(101)-oriented alpha-cristobalite SiO$_{2}$ with 4.9 Q3 Si-OH surface sites per nm², band of the symmetric C-H stretch of CH2 bonded to C and Mo (one mode per cell) at the reacting site after the step O-MoCl4* + AlEt3 → O-MoEtCl3* + AlEt2Cl (earlier: MoCl5 binds at O-H and loses Cl as HCl), 1.6 nm² surface cell by rev-vdW-DF2 (remark: such values missed their lab check in r2SCAN+rVV10; the product may have lower forms) => vibrational frequency in the harmonic approximation 2962 cm⁻¹